| formula | symmetry | system | theory | result |
|---|---|---|---|---|
| cubic AlSc | #221 | vacancy-assisted osmium migration, occupying the Al lattice site, associated with a missing Al atom | DFT-r2SCAN | net atomic charge of Os from Bader analysis, lowest-energy state -2.88 e; magnetic moment of Os in the lowest-energy state 0 μB; relaxation volume Ω_rel of the lowest-energy state -10.6 Å3; d_min(Os-Sc) in the lowest-energy configuration 2.81 angstrom; d_min(Os-Al) in the lowest-energy configuration 3.25 angstrom |
| hexagonal TaN | #187 | vacancy-assisted osmium migration, occupying the Ta lattice site, associated with a missing Ta atom | DFT-r2SCAN | q_Bader(Os) at the transition state 0.49 e; m_Os at the TS 0.6 μB; relaxation volume at the saddle point -1.5 Å3; d_min(Os-N) at the TS 2.17 angstrom; d_min(Os-Ta) at the TS 2.73 angstrom |
| Nb4N3 | I4/mmm | Os on Nb's site, the lowest of the inequivalent sites | DFT-r2SCAN | q_Bader(Os) 0.22 e; atomic magnetic moment of osmium 0 μB; defect relaxation volume -2.8 Å3; closest Os-N contact 2.11 angstrom |
| NbN | P-6m2 | interstitial Os | DFT-r2SCAN | q_Bader(Os) -0.40 e; atomic magnetic moment of osmium 0 μB; defect relaxation volume 25.3 Å3; closest Os-N contact 1.90 angstrom; closest Os-Nb contact 2.32 angstrom |
| hexagonal MoP | #187 | Os_i center | DFT-r2SCAN | q_Bader(Os) -0.85 e; atomic magnetic moment of osmium 0 μB; defect relaxation volume 23.5 Å3; closest Os-P contact 2.15 angstrom; closest Os-Mo contact 2.62 angstrom |